Simulation summary

[LDA] polar orthorhombic HfO2 (Pca2₁) with N on 3.12% of anion sites, charge-compensated by vacancies on 1.56% of O sites, (111) film at -2% biaxial strain, Hf32O61N2 cell, uniform polarization reversal with oxygen crossing the cation planes, through Pbcm (remark: the same calculation in r2SCAN+rVV10 missed its lab check; real films switch at far lower fields): intrinsic coercive field from the path's steepest slope (forward) = 20.8 MV/cm, intrinsic coercive field from the path's steepest slope (backward) = 20.9 MV/cm
[r²SCAN+rVV10] FE o-phase ZrO2 (Pca2_1) containing clusters of adjacent substitutional Al atoms (12.5% of cations) and compensating O vacancies (3.12% of O sites), stress-free, Zr28Al4O62 cell, uniform polarization reversal with oxygen crossing the cation planes, through Pbcm (remark: this method missed its lab check; real films switch at far lower fields): intrinsic coercive field from the path's steepest slope (forward) = 13.8 MV/cm, intrinsic coercive field from the path's steepest slope (backward) = 11.2 MV/cm
[PBEsol] charge-compensated wurtzite Al0.75Sc0.25N with 2.08% of the cation sites and 2.08% of the N sites vacant, stress-free, one quasi-random Al35Sc12N47 cell, uniform polarization reversal through the layered hexagonal structure (remark: the same calculation in r2SCAN+rVV10 missed its lab check; real films switch at far lower fields): intrinsic coercive field from the path's steepest slope (forward) = 10.3 MV/cm, intrinsic coercive field from the path's steepest slope (backward) = 11.3 MV/cm
[r²SCAN+rVV10] wurtzite ZnO with 25% Be on the cation sublattice, (0001) film at +2% biaxial strain, one quasi-random Zn36Be12O48 cell, uniform polarization reversal through the layered hexagonal structure (remark: this method missed its lab check; real films switch at far lower fields): intrinsic coercive field from the path's steepest slope (forward) = 25.1 MV/cm, intrinsic coercive field from the path's steepest slope (backward) = 26.6 MV/cm
[PBEsol] wurtzite AlN with Sr on 8.33% of the cation sites and Hf on 8.33% of the cation sites, stress-free, one quasi-random Al40Sr4Hf4N48 cell, uniform polarization reversal through the layered hexagonal structure (remark: the same calculation in r2SCAN+rVV10 missed its lab check; real films switch at far lower fields): intrinsic coercive field from the path's steepest slope (forward) = 30.2 MV/cm, intrinsic coercive field from the path's steepest slope (backward) = 23.7 MV/cm
[r²SCAN+rVV10] polar Pca2₁ phase of Hf0.5Zr0.5O2 with 6.25 cat.% Lu and compensating vacancies on 1.56% of O sites, (111) film at -2% biaxial strain, one quasi-random Hf15Zr15Lu2O63 cell, uniform polarization reversal with oxygen crossing the cation planes, through Pbcm (remark: this method missed its lab check; real films switch at far lower fields): intrinsic coercive field from the path's steepest slope (forward) = 16.2 MV/cm, intrinsic coercive field from the path's steepest slope (backward) = 14.6 MV/cm
[PBEsol] In and Y co-doped wurtzite AlN (12.5% and 12.5% of cation sites, respectively), stress-free, one quasi-random Al36In6Y6N48 cell, uniform polarization reversal through the layered hexagonal structure (remark: the same calculation in r2SCAN+rVV10 missed its lab check; real films switch at far lower fields): intrinsic coercive field from the path's steepest slope (forward) = 25.4 MV/cm, intrinsic coercive field from the path's steepest slope (backward) = 25.2 MV/cm
[LDA] polar Pca2₁ phase of HfO2 with 6.25 cat.% Sc and compensating vacancies on 1.56% of O sites, (001) film at 0% biaxial strain, one quasi-random Hf30Sc2O63 cell, uniform polarization reversal with the polar and spacer layers swapping roles (remark: the same calculation in r2SCAN+rVV10 missed its lab check; real films switch at far lower fields): intrinsic coercive field from the path's steepest slope (forward) = 15.1 MV/cm, intrinsic coercive field from the path's steepest slope (backward) = 13.3 MV/cm
[r²SCAN+rVV10] polar Pca2₁ phase of HfO2 with 12.5 cat.% Gd and compensating vacancies on 3.12% of O sites, (001) film at 0% biaxial strain, one quasi-random Hf28Gd4O62 cell, uniform polarization reversal with oxygen crossing the cation planes, through Pbcm (remark: this method missed its lab check; real films switch at far lower fields): intrinsic coercive field from the path's steepest slope (forward) = 20.5 MV/cm, intrinsic coercive field from the path's steepest slope (backward) = 31.3 MV/cm
[r²SCAN+rVV10] wurtzite BeO with Zn on 50% of the cation sites, stress-free, one quasi-random Be24Zn24O48 cell, uniform polarization reversal through the layered hexagonal structure (remark: this method missed its lab check; real films switch at far lower fields): intrinsic coercive field from the path's steepest slope (forward) = 32.5 MV/cm, intrinsic coercive field from the path's steepest slope (backward) = 33.0 MV/cm
[LDA] Mg and Mo co-doped wurtzite GaN (6.25% and 2.08% of cation sites, respectively), stress-free, one quasi-random Ga44Mg3MoN48 cell, uniform polarization reversal through the layered hexagonal structure (remark: the same calculation in r2SCAN+rVV10 missed its lab check; real films switch at far lower fields): intrinsic coercive field from the path's steepest slope (forward) = 35.5 MV/cm, intrinsic coercive field from the path's steepest slope (backward) = 36.9 MV/cm
[r²SCAN+rVV10] polar Pca2₁ phase of Hf0.5Zr0.5O2 with 6.25 cat.% Pr and compensating vacancies on 1.56% of O sites, stress-free, one quasi-random Hf15Zr15Pr2O63 cell, uniform polarization reversal with oxygen crossing the cation planes, through Pbcm (remark: this method missed its lab check; real films switch at far lower fields): intrinsic coercive field from the path's steepest slope (forward) = 16.6 MV/cm, intrinsic coercive field from the path's steepest slope (backward) = 15.7 MV/cm
[PBEsol] wurtzite ZnO with Cd on 8.33% of the cation sites, (0001) film at -2% biaxial strain, one quasi-random Zn44Cd4O48 cell, uniform polarization reversal through the layered hexagonal structure (remark: the same calculation in r2SCAN+rVV10 missed its lab check; real films switch at far lower fields): intrinsic coercive field from the path's steepest slope (forward) = 39.2 MV/cm, intrinsic coercive field from the path's steepest slope (backward) = 39.0 MV/cm
[r²SCAN+rVV10] Li and Si co-doped wurtzite GaN (2.08% and 4.17% of cation sites, respectively), stress-free, one quasi-random Ga45Si2LiN48 cell, uniform polarization reversal through the layered hexagonal structure (remark: this method missed its lab check; real films switch at far lower fields): intrinsic coercive field from the path's steepest slope (forward) = 40.7 MV/cm, intrinsic coercive field from the path's steepest slope (backward) = 40.8 MV/cm
[PBEsol] Hf0.5Zr0.5O2 (Pca2₁), (011) film at +3% biaxial strain, one quasi-random Hf16Zr16O64 cell, uniform polarization reversal with oxygen crossing the cation planes, through Pbcm (remark: the same calculation in r2SCAN+rVV10 missed its lab check; real films switch at far lower fields): intrinsic coercive field from the path's steepest slope (forward) = 14.2 MV/cm, intrinsic coercive field from the path's steepest slope (backward) = 14.6 MV/cm
[LDA] Sc,H-codoped polar orthorhombic HfO2 (Pca2₁) with Sc on 6.25% of cation sites and H on 3.12% of anion sites, stress-free, one quasi-random Hf30Sc2O62H2 cell, uniform polarization reversal through the tetragonal structure (remark: the same calculation in r2SCAN+rVV10 missed its lab check; real films switch at far lower fields): intrinsic coercive field from the path's steepest slope (forward) = 17.6 MV/cm, intrinsic coercive field from the path's steepest slope (backward) = 16.7 MV/cm
[r2SCAN] polar orthorhombic (Pca21) Hf0.5Zr0.5O2 with Sr on 6.25% of the cation sites and compensating vacancies on 3.12% of the O sites, (001) film at -2% biaxial strain, one quasi-random Hf15Zr15Sr2O62 cell, uniform polarization reversal with the polar and spacer layers swapping roles (remark: the same calculation in r2SCAN+rVV10 missed its lab check; real films switch at far lower fields): intrinsic coercive field from the path's steepest slope (forward) = 7.3 MV/cm, intrinsic coercive field from the path's steepest slope (backward) = 1.5 MV/cm
[r2SCAN] polar Pca2₁ phase of Hf0.5Zr0.5O2 with 6.25 cat.% Er and compensating vacancies on 1.56% of O sites, (001) film at 0% biaxial strain, one quasi-random Hf15Zr15Er2O63 cell, uniform polarization reversal through the tetragonal structure (remark: the same calculation in r2SCAN+rVV10 missed its lab check; real films switch at far lower fields): intrinsic coercive field from the path's steepest slope (forward) = 10.5 MV/cm, intrinsic coercive field from the path's steepest slope (backward) = 9.1 MV/cm
[LDA] polar o-phase Hf0.5Zr0.5O2 (Pca2_1) doped with Mg on 3.12% of cation sites, with 1.56% of the O sites vacant for charge compensation and a further 1.56% vacant uncompensated, stress-free, one quasi-random Zr16Hf15MgO62 cell, uniform polarization reversal with oxygen crossing the cation planes, through Pbcm (remark: the same calculation in r2SCAN+rVV10 missed its lab check; real films switch at far lower fields): intrinsic coercive field from the path's steepest slope (forward) = 16.0 MV/cm, intrinsic coercive field from the path's steepest slope (backward) = 15.3 MV/cm
[LDA] polar o-Hf0.5Zr0.5O2 co-doped on the cation sublattice with La (6.25%) and Ta (6.25%), (001) film at -2% biaxial strain, one quasi-random Hf14Zr14La2Ta2O64 cell, uniform polarization reversal with the polar and spacer layers swapping roles (remark: the same calculation in r2SCAN+rVV10 missed its lab check; real films switch at far lower fields): intrinsic coercive field from the path's steepest slope (forward) = 10.4 MV/cm, intrinsic coercive field from the path's steepest slope (backward) = 10.9 MV/cm
[PBEsol] wurtzite BeO with Zn on 41.7% of the cation sites, stress-free, one quasi-random Be28Zn20O48 cell, uniform polarization reversal through the layered hexagonal structure (remark: the same calculation in r2SCAN+rVV10 missed its lab check; real films switch at far lower fields): intrinsic coercive field from the path's steepest slope (forward) = 35.5 MV/cm, intrinsic coercive field from the path's steepest slope (backward) = 34.5 MV/cm
[PBEsol] polar o-ZrO2 co-doped on the cation sublattice with Ba (3.12%) and Mo (3.12%), stress-free, one quasi-random Zr30BaMoO64 cell, uniform polarization reversal through the tetragonal structure (remark: the same calculation in r2SCAN+rVV10 missed its lab check; real films switch at far lower fields): intrinsic coercive field from the path's steepest slope (forward) = 7.6 MV/cm, intrinsic coercive field from the path's steepest slope (backward) = 6.9 MV/cm
[PBEsol] polar Pca2₁ phase of HfO2 with 6.25 cat.% Y and compensating vacancies on 1.56% of O sites, (111) film at -2% biaxial strain, one quasi-random Hf30Y2O63 cell, uniform polarization reversal with the polar and spacer layers swapping roles (remark: the same calculation in r2SCAN+rVV10 missed its lab check; real films switch at far lower fields): intrinsic coercive field from the path's steepest slope (forward) = 11.2 MV/cm, intrinsic coercive field from the path's steepest slope (backward) = 9.6 MV/cm
[LDA] polar Pca2₁ phase of Hf0.25Zr0.75O2 with 6.25 cat.% Gd and compensating vacancies on 1.56% of O sites, stress-free, one quasi-random Zr23Hf7Gd2O63 cell, uniform polarization reversal with oxygen crossing the cation planes, through Pbcm (remark: the same calculation in r2SCAN+rVV10 missed its lab check; real films switch at far lower fields): intrinsic coercive field from the path's steepest slope (forward) = 16.7 MV/cm, intrinsic coercive field from the path's steepest slope (backward) = 15.9 MV/cm
[LDA] Zn and Hf co-doped wurtzite GaN (16.7% and 16.7% of cation sites, respectively), (0001) film at -2% biaxial strain, one quasi-random Ga32Zn8Hf8N48 cell, uniform polarization reversal through the layered hexagonal structure (remark: the same calculation in r2SCAN+rVV10 missed its lab check; real films switch at far lower fields): intrinsic coercive field from the path's steepest slope (forward) = 39.3 MV/cm, intrinsic coercive field from the path's steepest slope (backward) = 38.8 MV/cm
[r²SCAN+rVV10] polar orthorhombic ZrO2 (space group 29) with a cation-site Ce fraction of 12.5%, (001) film at -2% biaxial strain, one quasi-random Zr28Ce4O64 cell, uniform polarization reversal with the polar and spacer layers swapping roles (remark: this method missed its lab check; real films switch at far lower fields): intrinsic coercive field from the path's steepest slope (forward) = 7.0 MV/cm, intrinsic coercive field from the path's steepest slope (backward) = 6.1 MV/cm
[PBEsol] wurtzite GaN with 33.3% Lu on the cation sublattice, (0001) film at -2% biaxial strain, one quasi-random Ga32Lu16N48 cell, uniform polarization reversal through the layered hexagonal structure (remark: the same calculation in r2SCAN+rVV10 missed its lab check; real films switch at far lower fields): intrinsic coercive field from the path's steepest slope (forward) = 34.5 MV/cm, intrinsic coercive field from the path's steepest slope (backward) = 36.1 MV/cm
[r2SCAN] ferroelectric orthorhombic (Pca2_1) ZrO2 with 3.12% uncompensated oxygen vacancies (per O site), (111) film at 0% biaxial strain, Zr32O62 cell, uniform polarization reversal with oxygen crossing the cation planes, through Pbcm (remark: the same calculation in r2SCAN+rVV10 missed its lab check; real films switch at far lower fields): intrinsic coercive field from the path's steepest slope (forward) = 13.9 MV/cm, intrinsic coercive field from the path's steepest slope (backward) = 13.8 MV/cm
[r2SCAN] polar Pca2₁ phase of HfO2 with 6.25 cat.% Gd and compensating vacancies on 1.56% of O sites, (111) film at +2% biaxial strain, one quasi-random Hf30Gd2O63 cell, uniform polarization reversal with the polar and spacer layers swapping roles (remark: the same calculation in r2SCAN+rVV10 missed its lab check; another path to the same state is lower; real films switch at far lower fields): intrinsic coercive field from the path's steepest slope (forward) = 11.2 MV/cm, intrinsic coercive field from the path's steepest slope (backward) = 9.9 MV/cm
[r2SCAN] ferroelectric orthorhombic (Pca2_1) ZrO2 with 1.56% uncompensated oxygen vacancies (per O site), (111) film at 0% biaxial strain, Zr32O63 cell, uniform polarization reversal through the tetragonal structure (remark: the same calculation in r2SCAN+rVV10 missed its lab check; real films switch at far lower fields): intrinsic coercive field from the path's steepest slope (forward) = 10.2 MV/cm, intrinsic coercive field from the path's steepest slope (backward) = 10.4 MV/cm
[r2SCAN] wurtzite AlN with Ca on 16.7% of the cation sites and Si on 16.7% of the cation sites, (0001) film at +1% biaxial strain, one quasi-random Al32Ca8Si8N48 cell, uniform polarization reversal through the layered hexagonal structure (remark: the same calculation in r2SCAN+rVV10 missed its lab check; real films switch at far lower fields): intrinsic coercive field from the path's steepest slope (forward) = 37.7 MV/cm, intrinsic coercive field from the path's steepest slope (backward) = 39.1 MV/cm
[r2SCAN] N,F-codoped polar orthorhombic Hf0.5Zr0.5O2 (Pca2_1) with N on 3.12% and F on 3.12% of the anion sites, stress-free, one quasi-random Hf16Zr16O60N2F2 cell, uniform polarization reversal with the polar and spacer layers swapping roles (remark: the same calculation in r2SCAN+rVV10 missed its lab check; real films switch at far lower fields): intrinsic coercive field from the path's steepest slope (forward) = 14.4 MV/cm, intrinsic coercive field from the path's steepest slope (backward) = 7.4 MV/cm